Simulation summary

crystal; space group; case; theory; remark; result
CrMoN₂; P6₃/mmc; -; PBE; doubtful; "lattice constant a 2.818 Å; lattice constant c 10.72 Å"
In₂GaSb₃; Pm; point defect Sn_Sb (site 2 of 6), substituted fraction x = 1/12; r2SCAN; -; "lattice constant a 7.845 Å; lattice constant b 4.520 Å; lattice constant c 11.17 Å; mean distance from the doped site to its 4 nearest neighbours 2.747 Å; change in volume per atom -0.265 %"
HfSnS₂Se₂; Pm; -; PBE+D3(BJ); -; "lattice constant a 5.985 Å; lattice constant b 3.667 Å; lattice constant c 6.542 Å"
ordered Zr₀.₅Ti₀.₅N; R3̄m; point defect Nb_Zr, substituted fraction x = 1/7; LDA; -; "lattice constant a 3.070 Å; lattice constant c 15.08 Å; mean distance from the doped site to its 6 nearest neighbours 2.223 Å; change in volume per atom -0.871 %"